Calculated properties

DFT (r2SCAN) run on Be2MgTeO6 [C2/c, monoclinic] finished: average QTAIM atomic volume of Mg = 4.7 Å³, average QTAIM atomic volume of Be = 1.4 Å³, average QTAIM atomic volume of Te = 8.7 Å³, average QTAIM atomic volume of O = 14.2 Å³
DFT (r2SCAN) run on In2BaGe [Cmcm, orthorhombic] finished: average QTAIM atomic volume of Ba = 30.3 Å³, average QTAIM atomic volume of In = 30.9 Å³, average QTAIM atomic volume of Ge = 28.6 Å³